ZnGa2SnN4 (space group I-4) by r²SCAN → theoretical minimum direct energy gap 1.126 eV
MgSnAsP (space group I212121), fixed MgGeAsP cell by WC → theoretical minimum direct energy gap 0.975 eV
SiC (space group P3m1) by r2SCANh → theoretical minimum direct energy gap 3.904 eV; vs measured: SiC (3C, F-43m): smallest direct gap = 6.0 eV (298 K)
ScInN2 (space group Cm) by HISS → theoretical minimum direct energy gap 3.246 eV, G_H 54.08 GPa, polycrystalline Young's modulus (Hill) 145.2 GPa, Poisson's ratio ν_H in the Hill approximation 0.343, polycrystalline longitudinal sound velocity 6.511 km s⁻¹, polycrystalline transverse sound velocity 3.185 km s⁻¹